MgO (magnesium monoxide) (space group Fm-3m), defect pair of a N atom occupying an O lattice site and a N atom occupying an O lattice site, charge +1, spin 1/2, about D2h symmetry, nucleus: O with 6 Mg at 1.95 to 2.14 Å, 3.16 Å from the atom with the most spin, mean of 4 alike
functional: PBEsol on HSE06 geometries
remark: this charge is never the stable one
a_iso(¹⁷O): 0.70 MHz
A_dip(¹⁷O) (A∥ = A_iso + 2A_dip): -0.13 MHz
¹⁷O quadrupolar coupling constant CQ: 0.57 MHz
local spin population from Voronoi analysis: -0.001 electrons

baddeleyite-type hafnium(IV) oxide, defect pair of a Ti atom occupying a Hf lattice site and an interstitial Li atom, charge -1, spin 1, about C1 symmetry, nucleus: O with 3 Hf at 2.09 to 2.21 Å and 1 Ti at 2.16 Å, 2.16 Å from the atom with the most spin
functional: HSE06
a_iso(¹⁷O): 1.12 MHz
A_dip(¹⁷O) (A∥ = A_iso + 2A_dip): -1.62 MHz
¹⁷O quadrupolar coupling constant CQ: 0.38 MHz
asymmetry parameter η: 0.68
local spin population from Voronoi analysis: 0.053 electrons
Np↑ − Np↓ in the atom's PAW sphere: 0.008 electrons